RPBE on r2SCAN+rVV10 geometries run on short-circuited RuO2(100)/ZrO2(001)/RuO2(100) capacitor with O-terminated electrodes and monoclinic P21/c ZrO2, 8 cation planes thick, clamped to the polar phase's lattice, twofold axis a along the polar phase's long axis, rutile RuO2 strained to fit the film, abrupt single-domain model (remark: not checked against measurements; an electrode reconstructed; an energy is sensitive to spin; an electrode reconstructed in the reference capacitor; the film didn't stay polar in the reference capacitor) finished: energy relative to the same capacitor with a film that started polar = -31 meV per formula unit